Computed values

[DFT-r2SCAN] Mg4S4SeZn (space group Cm, no. 8): calculated energy gap = 2.8 eV
[r²SCAN+SOC] YNb2B6 (space group P6/mmm), (10-10) surface, 14.1 Å film: electronic DOS in a window of about ±0.2 eV centered on the Fermi energy = 0.224 states/eV per atom
[optB88-vdW] Co3Pd2Pt, (100) thin film, ≈11-Å-thick layer, indices in the ordered crystal's lattice basis: calculated energy gap = 0.0 eV
[MACE-MPA-0 (machine-learned potential)] O3ReSr (space group C2/m, no. 12): bulk modulus B = 77 GPa